Nd2Co3Al9 (Cmcm) / r2SCAN / colour CIELAB (L*): 77 / colour CIELAB (a*): -1 / colour CIELAB (b*): 0.00 / colour CIELAB (C*): 1
SrCuAuGe2 (I-4m2) / r2SCAN / absorption of a small sphere in water (400 to 700 nm): 16 μm²/μm³ / absorption of a small sphere in water (700 to 1350 nm): 11 μm²/μm³
Ag2Ga12Te19 (P1) / r2SCAN+rVV10 / energy above hull: 62 meV/atom / cohesive energy: 3.04 eV/atom / density: 5.33 g/cm³ / formation energy with spin-orbit coupling: -0.294 eV/atom
Nb2VZn (P4/mmm) / r2SCAN / energy of formation: -0.03 eV/atom
MgNiNpO6 (C2/c) / r2SCAN+U / electrons per atom (filled shells, Ni 3d): 8.0 / band centre from the valence band top (filled shells, Ni 3d): -3.47 eV / electrons per atom (filled shells, Np 6d): 1.7 / band centre from the valence band top (filled shells, Np 6d): -4.10 eV / electrons per atom (filled shells, Np 5f): 3.5 / band centre from the valence band top (filled shells, Np 5f): -2.26 eV
SrMg5Bi4 (P-3m1) / r2SCAN+rVV10 / nearest neighbours (Mg–Bi): 2.90 Å / nearest neighbours (Sr–Bi): 3.40 Å
SbTeI (C2/m) / HSE06 / theoretical band gap: 1.20 eV; vs expt.: SbTeI (phase not stated): optical gap 1.28 eV (in the basal plane, E perpendicular to c)
Hf3Pd4P3 (Pnma) / r2SCAN / nearest neighbours (Pd–P): 2.41 Å / nearest neighbours (Hf–P): 2.66 Å